Relaxed structures from a DFT study of a Si vacancy near the interface of Al2O3 on Si(001)

They can include metastable forms and reference structures, such as a clean host or a free molecule. Learned potentials proposed many of the starting structures, and made any amorphous part.

A periodic cell (Al108H8O186Si207, charge +1, net moment 1 μB), relaxed in HSE06:
509
Lattice="10.8885 10.8885 0 -10.8885 10.8885 0 0.0498 0.3116 31.9149" pbc="T T T"
O -1.163 1.657 0.003
O 1.447 4.225 0.053
O 4.052 7.085 0.116
O -6.968 6.993 0.153
O 1.144 14.885 0.343
Si -2.371 13.625 0.388
Si 0.243 5.28 0.539
Si -5.803 5.9 0.526
Si 5.112 5.901 0.522
Si 6.016 10.406 0.5
Si -4.873 10.488 0.502
Si -2.527 2.573 0.575
Si -0.169 11.347 0.648
Si -0.223 0.416 0.728
Si 2.556 3.171 0.714
Si 3.062 8.231 0.746
Si -3.164 8.801 0.664
Si 7.751 8.761 0.671
Si 2.502 13.992 0.745
O -1.509 15.018 0.667
Si -8.016 8.081 0.777
Si -0.048 15.395 1.401
Si -4.109 6.991 1.826
Si 1.384 6.956 1.813
Si 6.818 6.956 1.835
Si -3.897 12.382 1.794
Si -1.33 4.17 1.885
Si -1.385 9.737 1.872
Si 9.489 9.677 1.946
Si 6.873 12.204 1.855
Si 1.175 17.604 1.927
Si 1.418 1.54 1.972
Si 4.103 4.343 1.981
Si -6.649 9.626 1.956
Si 4.349 9.639 2.023
Si 1.493 12.331 2.008
Si 4.091 15.191 1.959
Si -5.337 13.763 3.144
Si -2.695 5.611 3.155
Si 0.041 8.335 3.166
Si -8.044 11.035 3.232
Si 5.517 13.715 3.154
Si 0.028 19.178 3.241
Si 0.004 2.86 3.331
Si 2.712 5.662 3.318
Si 2.894 10.979 3.284
Si -2.64 11.114 3.314
Si 0.194 13.866 3.265
Si -2.709 16.579 3.279
Si 5.575 8.242 3.397
Si -5.341 8.311 3.357
Si 8.206 11.022 3.383
Si 2.75 16.524 3.356
Si -4.029 4.223 4.535
Si -1.329 6.978 4.545
Si 1.386 4.252 4.644
Si -9.454 9.674 4.566
Si 1.427 9.665 4.572
Si -6.707 12.435 4.569
Si 4.181 12.416 4.619
Si -1.275 12.53 4.584
Si -4.025 15.13 4.566
Si -1.318 1.508 4.698
Si -6.749 6.99 4.673
Si 4.11 6.96 4.684
Si 6.897 9.63 4.736
Si -3.981 9.708 4.661
Si 1.491 15.129 4.736
Si -1.322 17.876 4.653
Si -5.371 5.579 5.948
Si 0.091 11.097 5.905
Si 0.085 0.132 5.973
Si -2.69 2.907 5.984
Si 2.791 2.881 5.953
Si 0.025 5.631 5.964
Si 5.495 5.578 5.974
Si -8.119 8.347 5.993
Si -2.631 8.329 5.981
Si 2.756 8.338 6.002
Si 5.51 11.044 6.01
Si -5.379 11.073 5.976
Si 2.839 13.746 6.034
Si -2.665 13.815 5.974
Si 0.06 16.502 6.001
Si 8.253 8.307 6.085
Si 1.434 1.511 7.324
Si 4.138 4.232 7.329
Si -1.318 4.264 7.335
Si -4.015 6.956 7.316
Si 1.403 6.97 7.344
Si -6.749 9.706 7.337
Si -1.262 9.727 7.291
Si -4.011 12.429 7.336
Si 1.433 12.392 7.346
Si 4.182 15.136 7.349
Si 6.85 6.93 7.365
Si 4.123 9.691 7.356
Si 9.63 9.694 7.374
Si 6.868 12.419 7.362
Si -1.306 15.15 7.356
Si 1.425 17.868 7.357
Si 0.052 2.878 8.678
Si -2.661 5.62 8.704
Si 2.785 5.6 8.686
Si -5.381 8.326 8.679
Si 5.492 8.319 8.705
Si 0.065 8.366 8.682
Si -8.111 11.046 8.707
Si 2.769 11.035 8.723
Si -2.633 11.055 8.677
Si 8.255 11.058 8.709
Si -5.388 13.786 8.691
Si 0.055 13.761 8.695
Si 5.512 13.787 8.717
Si -2.661 16.491 8.728
Si 2.806 16.493 8.693
Si 0.081 19.228 8.728
Si 1.417 4.241 10.03
Si -1.303 7.016 10.033
Si -3.997 9.685 10.027
Si 6.884 9.681 10.042
Si -6.744 12.415 10.032
Si 4.138 12.415 10.038
Si 1.425 15.131 10.032
Si -1.293 1.531 10.09
Si -4.01 4.253 10.067
Si 4.143 6.949 10.071
Si -6.726 6.961 10.064
Si -9.465 9.694 10.096
Si 1.407 9.685 10.093
Si -1.3 12.406 10.085
Si -4.025 15.127 10.067
Si -1.303 17.886 10.058
Si -2.687 2.883 11.441
Si 2.766 2.862 11.385
Si -5.332 5.628 11.439
Si 0.061 5.639 11.355
Si -8.1 8.311 11.422
Si -2.658 8.339 11.434
Si 2.772 8.305 11.423
Si 8.228 8.335 11.444
Si -5.344 11.08 11.359
Si 5.538 11.08 11.365
Si 2.762 13.749 11.391
Si -2.695 13.757 11.438
Si -5.338 16.51 11.44
Si 0.066 16.514 11.368
Si 0.052 0.157 11.473
Si 0.045 11.04 11.475
Si -1.328 4.318 12.699
Si -6.681 9.704 12.671
Si 4.198 9.7 12.668
Si -6.709 15.081 12.694
Si 4.178 15.084 12.687
Si -1.331 15.192 12.698
Si 1.424 1.534 12.808
Si 1.394 6.946 12.781
Si -3.966 6.981 12.847
Si -1.35 9.697 12.848
Si 9.54 9.701 12.844
Si -4.043 12.388 12.833
Si 1.419 12.418 12.812
Si 6.847 12.393 12.826
Si 1.401 17.838 12.776
Si -3.973 17.863 12.851
Si -0.032 2.961 14.047
Si 2.841 5.535 14.007
Si 2.839 16.422 14.004
Si -5.343 8.434 14.101
Si 5.537 8.432 14.099
Si -8.011 11.007 14.058
Si 2.874 11 14.062
Si -0.036 13.843 14.053
Si -2.594 5.589 14.222
Si 0.001 8.287 14.164
Si -5.42 13.77 14.17
Si 5.462 13.769 14.16
Si -2.593 16.469 14.22
Si 0.005 19.179 14.155
Si -2.723 11.05 14.27
Si 8.165 11.054 14.264
Si -6.721 6.981 15.257
Si 4.167 6.981 15.267
Si 1.456 4.204 15.35
Si -9.431 9.68 15.351
Si 1.459 9.672 15.36
Si 1.455 15.091 15.352
Si -1.379 1.673 15.507
Si -1.38 12.558 15.514
Si -4.031 15.1 15.533
Si 6.848 15.1 15.516
Si -6.777 12.385 15.555
Si 4.112 12.382 15.551
Si -1.28 6.959 15.682
Si -4.101 9.698 15.707
Si 6.784 9.699 15.699
Si -1.275 17.844 15.669
Si 0.478 0.615 16.386
Si 0.48 11.501 16.385
Si 2.158 2.301 16.554
Si -5.179 5.914 16.636
Si 5.719 5.921 16.645
Si 2.68 8.135 16.626
Si 2.162 13.186 16.556
Si 2.683 19.032 16.609
Si 0.524 5.809 16.747
Si 0.53 16.704 16.748
Si -2.907 8.116 17.032
Si -2.917 13.624 17.047
Si 7.961 13.628 17.025
Si -2.895 19.009 17.014
Si -5.279 11.333 17.072
Si 5.609 11.332 17.076
O 1.581 17.914 17.139
O 1.577 7.015 17.161
O -4.033 6.929 17.276
O -4.021 17.823 17.29
O -3.91 12.281 17.501
O 6.982 12.279 17.495
H 0.172 0.339 17.822
H 4.941 5.362 17.765
O -7.306 8.726 17.802
O 3.575 8.717 17.823
H 0.171 11.222 17.817
H 4.938 16.242 17.762
O 2.137 2.37 18.219
O 0.426 5.044 18.194
O 2.152 13.252 18.221
O 0.44 15.945 18.199
O -2.384 8.749 18.421
O 8.545 8.78 18.374
O -2.613 3.364 18.455
O -2.589 14.218 18.488
O -5.677 11.266 18.708
O 5.211 11.273 18.713
Al 1.033 14.515 19.244
Al 1.054 3.627 19.251
O -9.418 10.033 19.304
O 1.427 10.041 19.31
Al -9.289 11.741 19.277
Al 1.596 11.743 19.273
Al -3.863 11.782 19.392
Al 7.036 11.783 19.389
Al -7.179 8.267 19.454
Al 3.716 8.258 19.475
O 2.488 4.68 19.594
O -5.48 7.609 19.625
O 5.415 7.592 19.647
O -2.108 11.486 19.608
O 8.791 11.507 19.61
O 2.469 15.541 19.63
O 0.356 2.047 19.75
Al 1.14 6.062 19.72
O 0.339 12.935 19.71
O -3.006 5.627 19.848
O -5.468 15.587 19.814
O 5.384 15.577 19.833
Al 1.142 16.932 19.754
Al -2.265 9.646 19.949
Al 8.66 9.634 19.922
O -2.958 16.477 19.883
O 2.218 7.487 20.015
O 2.233 18.356 20.001
Al -3.273 3.78 20.115
Al -4.67 6.144 20.052
O -0.231 7.216 20.078
Al -4.617 17.03 20.064
O -0.206 18.099 20.109
Al -3.248 14.646 20.155
O -4.004 10.186 20.329
O 6.924 10.165 20.29
O -4.307 13.172 20.318
O 6.57 13.187 20.295
Al 0.818 8.785 20.376
Al -6.439 11.097 20.383
Al 4.456 11.115 20.397
Al 0.842 19.665 20.368
O 2.897 11.933 20.486
O -7.974 11.951 20.461
Al 3.905 4.437 20.555
O 0.262 4.697 20.552
Al -1.058 12.46 20.648
Al 3.882 15.289 20.589
O 0.225 15.567 20.557
Al -1.07 1.598 20.661
Al -1.819 6.676 20.664
O -6.619 9.41 20.683
O 4.29 9.42 20.681
Al -1.756 17.491 20.726
O -0.727 20.534 20.838
Al 6.028 8.74 20.942
O -0.767 9.607 20.871
Al -4.887 8.73 20.967
O -1.839 3.152 21.129
O -2.856 8.131 21.104
O -2.809 18.978 21.063
O -1.818 13.989 21.189
O -6.739 13.937 21.604
O 4.114 13.895 21.648
O -4.796 6.593 21.806
O 6.137 6.557 21.815
O -5.714 11.625 21.927
O 5.262 11.603 21.91
O 3.417 5.506 21.99
Al -8.022 12.777 22.029
Al 2.769 12.772 22.042
Al 5.856 13.37 22.05
O 6.917 14.943 22.042
O 3.4 16.365 22.015
O -0.365 0.945 22.147
Al -0.502 4.538 22.096
O 1.347 9.185 22.141
O -0.303 11.79 22.078
Al -5.046 13.378 22.056
O -3.958 14.912 22.065
Al -0.457 15.259 22.139
O 1.354 20.054 22.126
O -1.848 5.753 22.206
O 1.57 3.125 22.317
O -1.793 16.549 22.26
O 1.491 13.986 22.356
Al -0.259 10.021 22.576
Al -0.254 20.899 22.553
O -4.731 9.128 22.744
O 6.258 9.131 22.709
Al 4.674 6.441 22.759
Al 4.638 17.335 22.765
Al -2.562 3.135 22.922
Al 2.166 4.667 22.934
Al 8.194 8.421 22.865
Al -2.706 8.47 22.904
Al -4.298 10.92 22.945
Al 6.72 10.924 22.9
O -3.569 12.535 22.928
O 7.406 12.549 22.871
O 0.713 5.642 23.007
Al -2.579 13.97 22.993
Al 2.17 15.493 22.967
Al -3.684 5.584 23.078
Al -3.666 16.43 23.101
O 0.71 16.432 23.058
O 4.01 7.958 23.229
O -0.919 19.111 23.174
O -6.952 7.927 23.297
O -0.925 8.32 23.251
O 8.402 10.186 23.297
O -8.756 11.795 23.276
O 2.131 11.756 23.32
Al 0.482 1.993 23.373
O -0.81 3.287 23.372
Al 2.447 8.742 23.393
O -2.634 10.21 23.388
Al 2.344 19.554 23.437
Al 0.402 12.662 23.547
O -0.835 14.018 23.472
Al 0.021 6.994 23.95
Al -0.05 17.78 23.937
O -3.25 18.019 23.939
O -3.259 7.176 23.971
O -5.68 13.573 23.97
O 5.344 13.596 23.957
O -5.421 16.419 24.009
O 5.482 16.455 24.007
Al 4.993 9.177 24.244
O -2.939 4.357 24.278
Al -5.986 9.14 24.3
O -0.208 10.831 24.302
O -2.944 15.211 24.312
O -0.023 21.48 24.316
O 2.943 4.129 24.401
O 3.015 14.971 24.398
O -5.292 10.796 24.502
O 5.779 10.803 24.475
O 1.49 7.809 24.564
O 1.388 18.625 24.608
O 3.226 9.753 24.672
Al -6.188 15.058 24.704
Al 4.773 15.056 24.688
O -7.839 9.672 24.774
Al 9.208 10.376 24.887
Al -1.83 10.591 24.944
Al -9.022 11.292 25.009
Al 2.174 11.297 25.074
Al -6.015 12.263 25.055
Al 5.128 12.282 25.067
O 0.907 2.104 25.182
O 1.082 12.932 25.307
O -0.612 6.121 25.353
O -0.582 16.869 25.414
Al -1.997 5.036 25.55
Al -3.55 7.685 25.63
Al 7.354 7.652 25.606
O 5.682 8.285 25.63
O -7.638 12.408 25.646
O 3.492 12.407 25.64
Al -2.067 15.88 25.642
O -5.219 8.294 25.705
O 8.549 8.968 25.745
Al 2.243 3.118 25.8
Al 2.414 13.998 25.821
O -2.529 9.184 25.864
Al 2.018 8.356 26.191
O 8.603 11.412 26.221
O -2.248 11.864 26.172
Al 1.988 19.406 26.16
O -3.135 6.108 26.408
O 1.463 10.124 26.425
O -3.227 16.976 26.39
O 1.826 4.84 26.535
O -9.536 10.253 26.491
O -6.458 15.139 26.485
O 4.528 15.116 26.461
O -5.196 12.765 26.552
O 5.91 12.829 26.564
O 2.012 15.8 26.597
O 3.467 7.365 26.741
O 3.383 18.34 26.726
O -1.058 4.188 26.815
Al 0.562 16.803 26.804
Al 0.278 5.663 26.924
O -1.407 14.938 26.985
Al 3.364 5.629 27.072
Al -3.716 12.09 27.096
O 0.841 7.429 27.189
Al 7.382 12.184 27.188
Al 3.634 16.609 27.167
O 0.782 18.51 27.218
Al -5.847 8.05 27.427
Al 5.148 8.076 27.406
Al 8.182 9.672 27.392
Al -2.716 9.495 27.618
O 7.16 8.238 27.697
Al -1.461 13.356 27.746
Al -6.28 13.653 27.69
O 2.76 13.686 27.657
Al 4.759 13.685 27.668
Al 0.457 10.67 27.774
O -8.226 13.676 27.752
Al 0.32 21.654 27.817
O -3.706 8.082 27.914
Al -1.222 2.929 28.002
O -5.627 6.357 28.04
O -0.959 9.559 27.998
O -1.031 20.517 28.048
Al -3.083 6.469 28.131
O -3.922 10.699 28.127
Al -3.417 17.415 28.116
O 5.568 6.468 28.231
O 7.034 10.828 28.225
O 7.959 13.476 28.192
O -0.299 12.166 28.299
O -3.143 13.225 28.264
O -0.301 1.459 28.362
O 4.651 9.383 28.383
O -1.346 6.762 28.508
Al -0.153 8.014 28.521
O -6.264 9.307 28.485
O 0.453 16.068 28.481
O -1.56 17.637 28.457
Al -0.358 18.903 28.544
Al 1.858 15.015 28.643
O 0.522 5.1 28.682
Al -1.3 15.838 28.738
O 3.27 5.207 28.85
O -6.551 12.113 28.779
O 4.431 12.203 28.78
Al 1.905 4.073 28.905
O 1.849 10.874 28.933
Al 2.697 12.395 28.914
O 3.25 16.041 28.909
O -9.191 10.794 29.013
Al -8.278 12.29 28.957
O -5.426 14.554 28.985
O 5.602 14.616 28.97
Al 5.435 10.7 29.131
O -3.086 15.926 29.056
Al -5.501 10.665 29.153
O -2.916 5.162 29.279
Al 4.953 5.326 29.418
O -1.084 14.192 29.417
Al 4.926 16.205 29.44
Al -3.728 14.365 29.479
Al 7.278 14.466 29.545
Al -1.031 5.298 29.65
O -1.006 3.442 29.703
O 1.581 13.569 29.754
O 1.614 2.582 29.93
O 0.659 8.553 29.877
O 0.376 19.32 30.002
Al -0.06 12.899 30.059
Al -0.078 1.994 30.217
Al 1.457 9.925 30.404
Al 1.242 20.688 30.448
O -5.143 10.922 30.833
O 5.709 10.875 30.846
O 0.42 11.297 31.01
O -5.371 16.434 31.013
O 5.548 16.518 30.991
O -10.584 11.237 31.073
O -3.358 14.035 31.108
O -0.573 5.984 31.16
H 8.254 8.695 31.213
H -2.694 8.758 31.188
O 7.532 14.05 31.179
H 3.256 13.85 31.433
H -7.478 13.757 31.539
O -8.454 9.457 31.593
O 2.644 9.618 31.557
O -1.036 12.904 31.814
